DFT results

A vacancy of Hf in HfZrO4 [Pc] (polar orthorhombic phase, Hf and Zr in alternate (001) planes, charge -3, spin 1/2, about C1 symmetry, nucleus: Zr with 7 O at 2.03 to 2.31 Å, 4.14 Å from the atom with the most spin) was studied in HSE06 hybrid DFT (remark: this charge is never the stable one), where its quadrupole interaction constant eQV_zz/h for zirconium-91 equals 23.6 MHz, its EFG asymmetry (V_xx − V_yy)/V_zz equals 0.27, its site spin magnetisation (Voronoi-cell integration) equals 0.007 electrons, its site-projected net spin of s character (PAW sphere) equals 0.002 electrons, its local p-channel spin population (PAW-sphere projection) equals 0.002 electrons and its d-orbital spin population in the atom's PAW sphere equals 0.003 electrons. Within PBEsol on HSE06 geometries, N on O's site next to interstitial H in monoclinic ZrO2 [P21/c] (charge -1, spin 1/2, on the O site with 3 Zr at a mean 2.09 Å, about C1 symmetry, nucleus: Zr with 6 O at 2.13 to 2.28 Å, 1 N at 2.17 Å and 1 H at 2.41 Å, with the most spin) (remark: not checked against measurements; this charge is never the stable one) is found to have a quadrupole interaction constant eQV_zz/h for zirconium-91 of 22.1 MHz.